Computed values

We ran LDA on the (110) surface of TiAuZn2 in F-43m (11.0 Å film) (remark: doubtful: it includes the strain energy of another functional's geometry) and found that its E_surf is 1.57 J m⁻².

We ran rev-vdW-DF2 on a neutral H interstitial in MnGe2Cl6 in C2/m (27-atom cell) and found that its calculated widest gap in the density of states around EF is 1.474 eV and its calculated E_gap (HOMO-LUMO) is 1.474 eV.

When Cu substituting for Ag (Cu_Ag) in ordered Ag2S0.5Se0.5 in No. 99 (site fraction 1/16) is calculated with HSE06, the calculated widest gap in the density of states around EF is 1.730 eV and the calculated E_gap (HOMO-LUMO) is 1.730 eV.

We ran HSE06 on the (110) Nb4Mo3Cr surface in No. 123 (film 9.0 angstroms in thickness) (remark: doubtful) and found that its average DOS within approximately ±0.2 eV of the Fermi level is 0.655 states/eV per atom.